Calculated properties

## Mg2YbWO6 in R3, #146
mBEEF results
remark: doubtful: it includes the strain energy of another functional's geometry
ΔEf: -3.0 eV atom⁻¹

## wolframite-type MgWO4 in P2/c
PBEsol results
ΔEf: -2.5 eV atom⁻¹
expt.: formation enthalpy -2.647 eV/atom (298 K)

## TaNbAgCo3 in R3m, #160
MS1 results
remark: doubtful: it includes the strain energy of another functional's geometry
ΔEf: 0.2 eV atom⁻¹

## Ru5Ge in Cmmm
PET-OMat-S (machine-learned potential) results
ΔEf: 0.1 eV atom⁻¹

## KRbSn2O3 in R-3m, #166
rSCAN results
remark: doubtful: it includes the strain energy of another functional's geometry
ΔEf: -1.6 eV atom⁻¹

## VCoGe in P4/nmm, #129
PET-OMat-S (machine-learned potential) results
ΔEf: -0.1 eV atom⁻¹

## Ca2Ir4ZnGe3 in P-4m2, #115
BLYP results
remark: doubtful: it includes the strain energy of another functional's geometry
ΔEf: -0.6 eV atom⁻¹

## Mn5Pt4Au in P4/mmm, #123, FM state
r2SCAN results
ΔEf: -0.6 eV atom⁻¹